Within PET-OMat-S (machine-learned potential), MgHgS2 (space group P-4m2) is found to have a bulk modulus of 52 GPa.

Within PBEsol, Ba2TiCuN (space group #123) is found to have a bulk modulus of 49 GPa.